Simulation summary

Sc₆PS₅ in C2/m, (010) surface, terminated by Sc₂S₂ over Sc₂PS / r2SCAN / surface formation energy: 1.08 J/m2
ScY₂N₃ in Immm, (101) surface, terminated by YN over ScN, from the bulk band edges / r2SCAN / EA: 2.78 eV